DFT results

According to PBE0-D3(BJ)//ωB97X-D3(BJ), the gas-phase ligand exchange Pt(MeCp)(CH3)3 + AlH3 → PtH(CH3)3 + AlH2(MeCp) (remark: not checked against measurements; a species has a lower, rearranged form) has a reaction enthalpy at 298 K of 76.3 kJ/mol.
According to ωB97M-V//ωB97X-D3(BJ), S⁺ formation from MgS⁺ by Mg loss in the gas phase (remark: not checked against measurements) has a dissociation energy at 0 K of 4.76 eV.
At the B2GP-PLYP-D3(BJ)//ωB97X-D3(BJ) level, the gas-phase dissociative ionization e⁻ + AsH(vinyl) → As(vinyl)⁺ + H + 2 e⁻ (remark: not checked against measurements) shows a thermochemical threshold energy at 0 K of 11.01 eV.
At the TASK level, an ordinary near-interfacial Si-Si bond in atomistic model 2 of SiO2 on a Si(001) substrate (1.9 Å into the Si from interface 1) (remark: one site in one model; shallow levels aren't counted) shows a stable charge across the gap of Si of 0.00 e.
At the transition-state theory on r2SCAN+rVV10 (no better than guessing on published processes) level, the initial uptake of trichloro(cyclopentadienyl)hafnium with no inhibitor on bare Cu(111) versus amorphous Ta2O5 with 4.7 OH per nm² (precursor at 10 Pa) (remark: this method missed its lab check on sticking probabilities; first steps on ideal surfaces, not a film's selectivity; one patch of a glass that a learned potential made; the limits are for a further step that takes 1 s or no time; the slab has a lower form; this approach missed its lab check on selectivity) shows a lower limit of log10 of the uptake rate on Cu(111) over that on Ta2O5 (150 °C) of -2.9, a lower limit of log10 of the uptake rate on Cu(111) over that on Ta2O5 (250 °C) of -5.7, a lower limit of log10 of the uptake rate on Cu(111) over that on Ta2O5 (350 °C) of -7.6, a upper limit of log10 of the uptake rate on Cu(111) over that on Ta2O5 (150 °C) of 0.0, a upper limit of log10 of the uptake rate on Cu(111) over that on Ta2O5 (250 °C) of 0.0 and a upper limit of log10 of the uptake rate on Cu(111) over that on Ta2O5 (350 °C) of 0.0.
At the PW6B95-D3(BJ)//ωB97X-D3(BJ) level, the gas-phase oxidative addition of SiH2Cl2 to Rh(acac) to form RhH(SiHCl2)(acac) (acac: acetylacetonate) (remark: the same calculation in ωB97M-V missed its lab check on transition metals' reaction enthalpies; a ground state's spin is unsure; the bond is only partly broken in the product) shows a reaction enthalpy at 298 K of -210.2 kJ/mol.
According to HSE06 ΔSCF on r2SCAN+rVV10 geometries, a surface O atom (bonded to 3 Hf, and to Ru of the adsorbate; 1.4 Å below the adsorbate-free surface's top heavy atom; one of 2 alike) beside the adsorbed product of the step O-H* + Ru(EtCp)2 → O-Ru(EtCp)* + EtCpH on hydroxylated (-111) surface of monoclinic HfO2 with 2.3 terminal and 2.3 bridging OH groups per nm² (coverage 0.76 per nm²) (remark: its lab check passed, but had no case like this; the product may have lower forms) has a core-level O 1s binding energy (from the vacuum level of the adsorbate-free surface, calibrated to one measured line) of 535.12 eV and a core-level O 1s binding-energy shift (relative to the substrate's own line) of -0.07 eV.
According to B3LYP-D4/C-PCM, the intermediate in the aqueous cleavage of the Si-H bond of SiH(SiH3)2-H (a cluster model of silicon) by OH⁻ (1 further explicit water, etchant at 1 mol/L, associative path; at this point: adduct) has a Si-H distance (bond to the leaving group) of 1.496 Å, a Si-O distance (new bond) of 1.822 Å and an angle between the new bond and the bond to the leaving group of 89 degrees.
At the rev-vdW-DF2//r2SCAN+rVV10 level, the removal of one surface atom as GaCl3(g) on initially bare amorphous InGaZnO4 surface at an adsorbed HCl coverage of 6.0 nm⁻² (1.16 nm² cell) (remark: not checked against measurements; a rebuilt layer, which a real surface needn't reach; an upper bound; one patch of a glass that a learned potential made) shows a removal energy (at the easiest site found, with any ligands taken from the surface) of 3.09 eV.
At the transition-state theory on rev-vdW-DF2//r2SCAN+rVV10 level, the etch step (*O)SiF3 + H2(g) → *OH + SiHF3(g) (H2 breaking the last Si-O back bond; once the site has reacted with 1 HF) on α-quartz SiO2(0001) with 9.7 geminal silanols per nm² (1.44 nm² cell) (remark: r2SCAN+rVV10 missed its lab check on barriers) shows a log10 of the rate of crossing the barrier in s⁻¹ (from the gas at 1 Torr, per free site, 25 °C) of -32.4, a log10 of the rate of crossing the barrier in s⁻¹ (from the gas at 1 Torr, per free site, 250 °C) of -17.3 and a log10 of the rate of crossing the barrier in s⁻¹ (from the gas at 1 Torr, per free site, 600 °C) of -9.3.
According to DFT (r2SCAN), a self-supporting film (orientation (111), thickness 1.81 nm) of Ta (elemental tantalum) (Im-3m, #229) (19 atomic layers) (remark: magnetic here, unlike the bulk, perhaps spuriously; functionals differ widely on its moments) has a density of states at the Fermi level of 1.02 states/(eV atom).
According to hybrid DFT (HSE06), Li2PtSb (F-43m) (r2SCAN structure) has a mean Fermi velocity of 10.3 ×10⁵ m/s.